Ni3Sn [P63/mmc], (0001) surface, 6.4 Å film / DFT (PBE) / surface energy 1.38 J/m2